Formula  Space group  Theory  Ga NQCC (absolute value) [MHz]  Highest NQR transition frequency for Ga [MHz]  zz component of the Sb electric-field-gradient tensor in its principal axis system [×10²¹ V/m²]  Asymmetry parameter of the electric field gradient at Sb  Sb NQCC (absolute value) [MHz]  Highest NQR transition frequency for Sb [MHz]
GaBa₂Sb₂  Ibam, No. 72  r²SCAN+rVV10  1.21  0.619  -20.9  0.61  274  77.3